formula & space group & system & theory & remark & result \\
\hline
cubic diamond (carbon) & - & substitutional Y (Y_C), net charge +1 e & DFT-r2SCAN & rough, as its electronic state depends on the k-points; its structure depends on the supercell's size & Y displacement from the ideal lattice site 0.27 Å \\
amorphous Ga-Zn-O with Ga:Zn = 1:2 & - & Ga atom (bonded to 4 O at 1.83 to 2.05 Å), quenched structure 7, no defects & HSE06 on r²SCAN geometries & such values missed their lab check; a learned potential made the glass & ⁷¹Ga QCC (C_Q) 27.8 MHz \\
ditungsten nitride (W2N) & I41/amd, tetragonal & Cr replacing W (Cr_W) & RPBE on r²SCAN geometries & not checked against measurements; the host's order may not be its lowest & defect formation energy of dissolved Cr, chemical potentials fixed by bulk Cr and bulk W -0.50 eV \\
Br/CoSi2(111) (Si-Co-Si trilayer termination) at 0.9 Br nm⁻², from the clean surface & - & reaction 1/2 Br2(g) → Br(surface), 1.10 nm² slab cell & r²SCAN+rVV10 & not checked against measurements & mean energy of reaction for building up this coverage from zero -1.89 eV \\
TiSi2 & Cmcm & interstitial Be & optB86b-vdW on r²SCAN geometries & not checked against measurements & E_sol(Be) vs. bulk Be 1.64 eV \\
4H-silicon carbide & - & O–Ga defect pair (O_C–Ga_Si), lowest formation energy configuration for each q & DFT-r2SCAN & not checked against measurements & defect relaxation volume in charge state -1 at EF = E_VBM 6.7 Å^3; ΔV_rel (q = -1, EF = EC) 6.4 Å^3; formation energy shift per percent of tensile biaxial (001) strain, q = -1, at EF = EV -113 meV/%; strain sensitivity of the defect formation energy under [100] uniaxial tensile stress, signed minimum over orientations (q = -1, Fermi level at VBM) -137 meV/%; maximum strain derivative of the defect formation energy over orientations, uniaxial tension along [100], charge state -1, Fermi level at the VBM 37 meV/% \\
bare Ir(111) & - & C atom (bonded to 3 H and N) of intact adsorbed MeNH2, coverage 0.98 per nm² & RPBE ΔSCF on r²SCAN+rVV10 geometries & not checked against measurements & core-level C 1s binding-energy shift (relative to C bonded to 3 H and N in gaseous MeNH2, after adding the adsorbate-free surface's work function) -0.62 eV \\
the gas-phase protolysis RhF6 + HN(CH3)2 → Rh(N(CH3)2)F5 + HF & - & - & ωB97X-D3(BJ) & spin-contaminated & Rh-N distance (new bond, first product) 1.96 Å; Rh-N Mayer BO (bond formed, product 1) 0.70; Hirshfeld atomic charge of rhodium in product 1 0.86 e \\
amorphous In-Zn-O with In:Zn = 1:3 & - & O atom (bonded to 1 In and 3 Zn; 2.81 Å from the defect) at an O vacancy holding one H (charge -1; as H on metal; the missing O was bonded to 2 In and 2 Zn; nearest metals Zn at 1.9 Å, In at 1.9 Å, Zn at 2.1 Å, In at 2.4 Å and Zn at 2.7 Å) & DFT-r2SCAN & such values missed their lab check; a learned potential made the glass; it may ionize in a larger cell; metals trap two of the electrons, and in HSE06 such forms are almost never as stable as charge +1 & C_Q(¹⁷O) 2.91 MHz; EFG asymmetry parameter η 0.62 \\
bulk SiGe (F-43m) in which 3.12% of the germanium sites are occupied by vanadium (impurity density 7.3×10²⁰ cm⁻³) & - & atomically ordered alloy, neutral dopants on a regular lattice, r2SCAN cell of the dopant-free crystal, SOC off & DFT-r2SCAN & the same calculation in HSE06 missed its lab check & optical effective mass of the undoped host at the same hole concentration in the rigid-band approximation 0.317 m0; unscreened plasma energy of the undoped host in the rigid-band approximation at the same hole concentration 1.78 eV \\
hydroxylated bixbyite In2O3(111), with 3.4 bridging OH per nm² & - & N atom (in C8H24N4Ta; bonded to 2 C and Ta) of the adsorbed product of the step O-H* + Ta(NMe2)5 → O-Ta(NMe2)4* + HNMe2, coverage 0.56 per nm² & PBEsol ΔSCF on r²SCAN+rVV10 geometries & its lab check passed, but had no case like this; the product may have lower forms & N 1s binding energy (referenced to the vacuum level of the adsorbate-free surface, calibrated to one measured line) 403.17 eV \\
a single Mo adatom on monolayer WSe2 under 1.5% of biaxial tension & - & - & transition-state theory on rev-vdW-DF2 with r²SCAN+rVV10's prefactor & the same calculation in r2SCAN+rVV10 missed its lab check on barriers; a closer site of lower spin may have been missed; only a scale, as the barrier is under 3 kT & adatom hop rate per path along the easy diffusion direction at 250 °C 9.3e+10 s⁻¹; adatom hop rate per path along the easy diffusion direction at 400 °C 1.8e+11 s⁻¹ \\
polar orthorhombic (Pca21) HfO2 with Sc on 12.5% of the cation sites and compensating vacancies on 3.12% of the O sites & - & (001) film at -2% biaxial strain, one quasi-random Hf28Sc4O62 cell, uniform polarization reversal with oxygen crossing the cation planes, through Pbcm & r²SCAN+rVV10 & this method missed its lab check; includes an atom's hop to another site; real films switch at far lower fields & ideal coercive field from the steepest point of the switching energy profile, forward 17.2 MV/cm; backward intrinsic coercive field (maximum-slope estimate from the switching path) 17.4 MV/cm \\
reaction I2* → 2 I* on Ru/Si-terminated CsCl-type RuSi(110) & - & - & r²SCAN+rVV10//rev-vdW-DF2 & the same calculation in rev-vdW-DF2 missed its lab check; no saddle, as the path falls straight to the products; a reactant or product has no intact minimum & peak energy of the proposed reaction pathway with respect to the gaseous reactant -1.26 eV \\
the reaction Cu(P(CH3)3)(Cp)* → Cu(cyclo[CCHCHCHCH])(P(CH3)3)* + H* on Al-terminated θ-CuAl2(001) precovered with 16.4 H per nm² & - & 1.83 nm² cell & RPBE//rev-vdW-DF2 & the surface itself rearranges; the layer rearranges into a higher form than its reference, and a lower one may exist; may include a further rebuilding of the surface; the reactant is unbound in this method, so this means little & forward activation barrier from the adsorbed reactant 1.54 eV \\
amorphous HfO2 with a surface OH density of 6.7 nm⁻² & - & F atom (bonded to Ti; accepting an H bond from O; one of 3 alike) of intact adsorbed TiF4, adsorbed at a surface density of 0.84 × 10¹⁴ per cm² & HSE06 ΔSCF on r²SCAN+rVV10 geometries & its lab check passed, but had no case like this; one small patch, and a learned potential made the glass; partly dissociated, with a bond stretched by over 18%; a bond of the surface opens & F 1s binding energy (referenced to the vacuum level of the adsorbate-free surface, calibrated to one measured line) 689.47 eV \\
AlN(10-10) fully covered with Al–OH and N–H groups (one adsorbate per top-layer Al or N) & - & band of the C-H stretch of CH3 bonded to N (mixed with the antisymmetric C-H stretch of CH3 bonded to N; the 2nd highest in wavenumber of 3 such; one mode per cell) at the reacting site after the step O-H* + Hf(NMe2)4 → O-Hf(NMe2)3* + HNMe2, 0.9 nm² per periodic cell & DFT-PBEsol & the product may have lower forms & average length of the bonds undergoing the stretching vibration 1.113 Å \\
interstitial Cl in amorphous In-Ga-Zn oxide (In:Ga:Zn = 4:2:3) & - & Fermi level at the conduction band minimum, against ½Cl2 & HISS & a learned potential made the glass; not checked against measurements & formation energy spread (1σ) over sites at charge -1 0.52 eV \\
zinc-blende ZnTe & - & O replacing Te (O_Te), neutral, O relaxed off-center, defect concentration 1 × 10²⁰ cm⁻³ & HSE06 (partly with r²SCAN force constants) + T-matrix and Boltzmann transport & the same calculation in r2SCAN missed its lab check & lattice thermal conductivity at 300 K with a boundary scattering length of 20 nm 2.16 W/mK; lattice thermal conductivity at 300 K with a boundary scattering length of 100 nm 3.79 W/mK; lattice thermal conductivity at 300 K with a boundary scattering length of 1000 nm 6.22 W/mK \\
polar orthorhombic (Pca21) Hf0.5Zr0.5O2 with La on 12.5% of the cation sites and W on 6.25% of the cation sites & - & stress-free, one quasi-random Hf13Zr13La4W2O64 cell, uniform polarization reversal with oxygen crossing the cation planes, through Pbcm & r²SCAN+rVV10 & this method missed its lab check; real films switch at far lower fields & ideal coercive field from the steepest point of the switching energy profile, forward 16.0 MV/cm; backward intrinsic coercive field (maximum-slope estimate from the switching path) 19.6 MV/cm \\
reaction Ta((CH3)3CN)(N(CH3)2)N* → Ta((CH3)3CN)N* + N(CH3)2* on N-terminated ε-TaN(10-11) & - & - & harmonic transition-state theory on r²SCAN+rVV10//rev-vdW-DF2 & the same calculation in rev-vdW-DF2 missed its lab check on barriers & log10(kf/s⁻¹) at 200 °C 1.5; log10(kf/s⁻¹) at 300 °C 3.4; log10(kf/s⁻¹) at 400 °C 4.8; log10 of the reverse rate constant in s⁻¹ at 300 °C, per site at unit coverages 5.3 \\
Bi3SbTe6 & R-3m & interstitial Pd, an ordered alloy, with the pure elements as reservoirs & DFT-HSE06 & a lower state may be missing; a hybrid suits this metal reservoir poorly; not checked against measurements & defect formation enthalpy with the Fermi energy at midgap -0.15 eV; q minimizing the formation energy E_f(q) at EF = Eg/2 above the VBM 0.00 e; formation energy in the 0 charge state with the Fermi level at the valence band maximum -0.15 eV \\
tetragonal (P42/nmc) HfO2 with Ca on 6.25% of the cation sites and compensating vacancies on 3.12% of the O sites & - & clamped to the polar phase's (111) plane at -2% biaxial strain, in its own lowest orientation, one quasi-random Hf30Ca2O62 cell & DFT-r2SCAN & the same calculation in r2SCAN+rVV10 missed its lab check; the tetragonal cell is distorted, and is tetragonal only on average & energy relative to the polar orthorhombic Pca2_1 film -36.4 meV per formula unit \\
formation of cyclo[CCCHCHCCHCHCH]* and H* from cyclo[CCCH2CHCCHCHCH]* on the Rh(100) facet & - & - & rev-vdW-DF2 & not checked against measurements & ΔrE for separately adsorbed species 0.09 eV \\